Computed values

When ordered TiSi0.75Ge0.25 (C2/m, monoclinic) is calculated with r2SCAN, the enthalpy of formation is -0.5 eV per atom.

When ordered In0.2Al0.8As0.2Sb0.8 (R3m, rhombohedral) is calculated with r2SCAN, the enthalpy of formation is -0.3 eV per atom.